We ran RPBE//r²SCAN+rVV10 on the etch step (*O)2(*S)SiF + HF(g) + HF(g) → (*O)(*S)SiF2 + *OH + HF(g) (HF breaking the Si-O back bond, with a second HF as the proton's relay; S in place of one of the site's O neighbours) on hydroxylated α-cristobalite SiO$_{2}$(101) with 4.9 single silanols per nm² (in-plane supercell area: 1.63 nm2) (remark: not checked against measurements) and found that its E$_{coads}$ of both molecules before reaction (negative if bound) is -0.67 eV, its reaction energy from the separated reactants to the separated products is 0.46 eV, its reaction energy from the separated reactants to the separated products, at the best site found is -0.03 eV and its final-state energy before desorption, relative to the separated reactants is 0.13 eV.